Calculated properties

When the gas-phase reaction WF6 + HOSiH2OSiH2OH → W(OSiH2OSiH2OH)F5 + HF (second reactant: a molecular model of a pair of neighbouring silanols; surface modeled: silica) is calculated with PBE0-D3(BJ)//ωB97X-D3(BJ) (remark: not checked against measurements), the ΔH$_{rxn}$ at 298 K is -25.3 kJ/mol.

We ran LAK on r2SCAN geometries on an O atom (bonded to 1 In and 2 Ga; 3.88 Å from the defect) at interstitial H (charge +1; as a hydroxyl; nearest metals Ga at 2.5 Å, In at 2.7 Å, In at 2.8 Å, Ga at 3.1 Å and In at 3.1 Å) in amorphous InGaZnO4 (remark: such values missed their lab check; a learned potential made the glass) and found that its oxygen-17 quadrupolar coupling C_Q is 4.36 MHz.

When Ir on Si's site in 4H-SiC (P63mc) (in its lowest form at each charge) is calculated with HSE06 hybrid DFT (remark: not checked against measurements), the acceptor level (0/-) above E$_{v}$ is 2.36 eV, the shift per unit pressure of the (0/-1) defect level measured from the valence band edge, E$_{T}$ − E$_{V}$ is 6 meV/GPa and the linear pressure coefficient of E$_{CBM}$ − ε(0/-1) is -3 meV/GPa.

When Sb on Be's site in wurtzite BeO (P63mc) is calculated with HSE06 hybrid DFT, the nearest-neighbor Sb-O distance (charge state +3) is 1.86 angstrom, the displacement of Sb from the lattice site in charge state +3 is 0.22 angstrom, the nearest-neighbor Sb-O distance (charge state +2) is 1.94 angstrom, the displacement of Sb from the lattice site in charge state +2 is 0.04 angstrom, the nearest-neighbor Sb-O distance (charge state +1) is 2.03 angstrom and the displacement of Sb from the lattice site in charge state +1 is 0.04 angstrom.

When RuO4 adsorbed on Si(100)-(2×1), with one H on each dimer atom (1.18 nm² cell) is calculated with optB88-vdW//r2SCAN+rVV10 (remark: not checked against measurements; a lower, reacted state exists; an electron probably moves on adsorption), the non-dissociative adsorption energy (negative if bound) is -0.42 eV.

We ran PBEsol on r2SCAN+rVV10 geometries on a free-standing (100) film of 7 cation layers cut from body-centred tetragonal (P42/mnm) AlN (indices in the a, b, c = 5.3, 5.3, 3.1 Å setting, adsorbate-free) (remark: not checked against measurements) and found that its surface formation energy (mean of both faces) is 1.70 J m⁻², its total energy with respect to the bulk wurtzite structure (space group P63mc) is 324.0 meV per cation, its energy of the crystal that it was cut from relative to the bulk wurtzite (P63mc) phase is 76.8 meV per cation and its absolute electrostatic potential energy difference between the vacuum regions on either side of the slab is 0.00 eV.

We ran r2SCAN meta-GGA on an O atom (bonded to 1 In and 2 Ga at 1.86 to 2.08 Å) in amorphous InGaZnO_x (In/Ga/Zn molar ratio 3/1/2) (non-defective cell, melt-quench realization 6) (remark: such values missed their lab check; a learned potential made the glass) and found that its oxygen-17 quadrupolar coupling C_Q is 3.43 MHz and its EFG asymmetry parameter η is 0.49.

We ran r2SCAN meta-GGA on an O atom (bonded to 4 In; 2.83 Å from the defect) at an O vacancy (charge +2; the missing O was bonded to 4 In; nearest metals In at 2.1 Å, In at 2.2 Å, In at 2.9 Å, In at 3.0 Å and In at 3.9 Å) in In$_{2}$O$_{3}$ in the amorphous phase (remark: not checked against measurements; a learned potential made the glass; without the cell's charged background, about 0.2 eV higher per unit of positive charge; with the core hole its sign may differ) and found that its O 1s XPS binding energy shift (initial-state approximation) referenced to the mean of all O sites in the defect-free film is 0.41 eV and its O 1s binding energy shift in the initial-state approximation, relative to the same atom without the defect is 0.22 eV.

When the aqueous half-reaction [MoCl5(H2O)] + e⁻ ⇌ [MoCl5(H2O)]⁻ is calculated with PBE0-D3(BJ)/SMD//B3LYP-D4 with no outer waters and a literature proton hydration energy (remark: the same calculation in ωB97M-V/SMD missed its lab check; the method's mean absolute error on like measurements is 0.38 V), the standard reduction potential vs. SHE is 1.56 V.

When gaseous CO2 (N$_{2}$ bath gas at 100 Pa, reactant at 10 Pa) is calculated with unimolecular rate theory on ωB97M(2)//PBE0-D3(BJ) (remark: the same calculation in ωB97M-V missed its lab check on main-group rates; the fastest channel needs a change of spin, so may be far slower), the log10 of the upper-bound overall first-order rate of one-step unimolecular decomposition in s⁻¹ at 100 °C is -63.1, the log10 of the upper-bound overall first-order rate of one-step unimolecular decomposition in s⁻¹ at 200 °C is -47.6, the log10 of the upper-bound overall first-order rate of one-step unimolecular decomposition in s⁻¹ at 300 °C is -37.5 and the log10 of the upper-bound overall first-order rate of one-step unimolecular decomposition in s⁻¹ at 400 °C is -30.4.

When substitutional Pt on the Al sublattice paired with a single Al vacancy in intermetallic Pt$_{2}$Al$_{3}$ (#164) is calculated with r2SCAN meta-GGA (remark: this method missed its lab check on diffusion in compounds; its lowest form is 2 × Al vacancy plus Pt interstitial), the E$_{m}$ in the basal plane is 1.34 eV, the sum of defect formation energy and basal-plane migration barrier, stoichiometric crystal at 300 °C is 5.43 eV, the activation energy for basal migration, measured from the lowest-lying metastable configuration on the path is 1.19 eV and the saddle-point energy relative to the unreconstructed defect, in the basal plane is 1.02 eV.

When the gas-phase electron-impact dissociative ionization e + AlFBr → AlBr⁺ + F + 2e is calculated with ωB97M-V//ωB97X-D3(BJ) (remark: not checked against measurements), the reaction threshold energy from thermochemistry at 0 K is 13.55 eV.

When the band of the N-C stretch of CH3 bonded to N (mixed with the C-C stretch of CH3 bonded to C; skeletal bend at Si bonded to four N; the lower in wavenumber of 2 such; one mode per cell) at the reacting site after the step Hf(NEtMe)4 → Hf(NEtMe)3* + NEtMe* on bare β-Si3N4(0001) (1.5 nm² cell) is calculated with r2SCAN+rVV10 (remark: not checked against measurements; the product may have lower forms), the IR intensity per cell with the field normal to the surface is 0.7 km/mol.

When the reaction SiMe3(NMe2) → SiMe3* + NMe2* (dissociative adsorption) on bare amorphous HfO2 (1.19 nm² cell) is calculated with r2SCAN+rVV10 (remark: one patch of a glass that a learned potential made), the energy of the slab's highest occupied state with respect to vacuum prior to reaction is -7.09 eV, the lowest unoccupied eigenvalue of the slab prior to the step (E$_{vac}$ = 0) is -2.84 eV and the change in the cell's outward dipole (with the products adsorbed, from the surface before the step) is 0.25 e Å.

When a Si atom (in Cl5Si2; bonded to 2 Cl and Si, and to Ni of the surface) of reacted Si2Cl6 (split into Cl5Si2 (on Ni) and Cl (on Al and Ni)) on NiAl(110) (clean surface) (coverage 1.08 × 10¹⁴ cm⁻²) is calculated with r2SCAN+rVV10 (remark: other products may be lower), the smallest bonded Si–Cl distance is 2.11 angstrom, the longest Si-Cl bond distance is 2.18 angstrom, the Si–Si bond length is 2.36 angstrom, the adsorbate–substrate bond distance d(Si–Ni) is 2.18 angstrom and the vertical offset Δz from the highest non-H atom of the pre-adsorption surface is 2.1 angstrom.

When a Hf atom (bonded to 7 O at 2.05 to 2.38 Å and 1 H at 2.43 Å; 2.3 Å into the amorphous HfO2 from the interface) in a stack of HfO2 on Ga-terminated GaAs(001) is calculated with HSE06 ΔSCF (remark: atoms' shifts narrowly missed their lab check; one small model of the interface; the frozen core made Hf's shifts 21% too large in test molecules), the Hf 4f XPS peak shift towards higher binding energy from the average position inside the amorphous HfO$_{2}$ is -0.13 eV.

When the Cl + Ba system (two neutral atoms in free space) (lowest-energy electronic solution found, head-on encounter, energy as E$_{CM}$) is calculated with scalar-relativistic ωB97M-V (remark: not checked against measurements), the turning-point distance for a collision energy of 1000 eV is 0.592 angstrom and the turning-point distance for a collision energy of 3000 eV is 0.4015 angstrom.

When the gas-phase dissociative electron attachment e⁻ + AlCl(OSiMe3) → AlCl⁻ + OSiMe3 is calculated with ωB97M-V//ωB97X-D3(BJ) (remark: not checked against measurements), the reaction threshold energy from thermochemistry at 0 K is 3.46 eV.

We ran HSE06 hybrid DFT on V_O with added N near the a-Al$_{2}$O$_{3}$/a-InGaZn$_{4}$O$_{7}$ interface (1.0 Å into the a-InGaZn$_{4}$O$_{7}$ from interface 1) (remark: one site in one model; a lower structure may be missing; includes a wider rearrangement of the stack; not checked against measurements) and found that its reaction energy of passivation with N$_{2}$ as the atomic reservoir, E$_{F}$ at midgap of amorphous InGaZn$_{4}$O$_{7}$ (negative if exothermic) is 2.46 eV and its ΔE of the reaction defect + NH$_{3}$ → passivated defect + 3/2 H$_{2}$ at E$_{F}$ = midgap of amorphous InGaZn$_{4}$O$_{7}$ (ΔE < 0 exothermic) is 3.57 eV.

We ran r2SCAN+rVV10 on a shorted thin-film capacitor of wurtzite-structured GaN(0001) with N-terminated NbN(111) as top and bottom electrodes (8 cation layers thick, rock-salt NbN strained to match the film, abrupt interfaces, single domain) (remark: not checked against measurements) and found that its normal component of the zero-field polarization for the geometry of the film's central layers, measured from the centrosymmetric layered hexagonal structure is 132.9 μC/cm2, its mid-film electric displacement is 131.6 μC/cm2, its out-of-plane lattice strain in the center of the film relative to bulk under the same in-plane strain is -0.1 % and its mean out-of-plane polar cation–anion displacement δ$_{z}$ in the bulk crystal is 0.64 angstrom.

We ran r2SCAN+rVV10 on a C atom (in C4CrO4; bonded to O and Cr, and to Ir of the surface) of reacted Cr(CO)6 (split into C4CrO4 (on Ir) and 2 × CO (on Ir)) on bare Ir(111) (coverage 0.98 per nm²) (remark: other products may be lower) and found that its carbon–oxygen bond length is 1.17 angstrom, its carbon–chromium bond length is 2.00 angstrom, its adsorbate–substrate bond distance d(C–Ir) is 2.06 angstrom and its vertical offset Δz from the highest non-H atom of the pre-adsorption surface is 2.2 angstrom.

We ran RPBE + transition-state theory with r2SCAN vibrations on scandium silicide (ScSi) (#63) (stoichiometric composition) (remark: the same calculation in r2SCAN missed its lab check on diffusion in compounds; a lower path may exist) and found that its Arrhenius activation energy of the c-axis mass-transport diffusion coefficient of complete formula units (not a tracer coefficient) at 300 °C is 4.03 eV, its log10 of the mass-transport (not tracer) diffusion coefficient of whole formula units in cm²/s at 100 °C along the c axis is -54.5, its log10 of the mass-transport (not tracer) diffusion coefficient of whole formula units in cm²/s at 300 °C along the c axis is -35.5 and its log10 of the mass-transport (not tracer) diffusion coefficient of whole formula units in cm²/s at 400 °C along the c axis is -30.2.

We ran r2SCAN-D4/SMD//B3LYP-D4 with no outer waters on the aqueous conversion of [SbCl2(OH)(H2O)] (seesaw, singlet) to [SbCl2(OH)] (trigonal pyramidal, singlet) (water gained or lost referenced to the liquid) (remark: not checked against measurements) and found that its ΔG°(25 °C) is 0.3 kJ/mol.

When the gas-phase dissociation iPr-fmd → (CH3)2CHNCH + NiPr (parent molecule: the neutral radical of the N,N'-diisopropylformamidinato ligand) is calculated with PBE0-D3(BJ)//ωB97X-D3(BJ) (remark: not checked against measurements), the D_0 is 3.67 eV.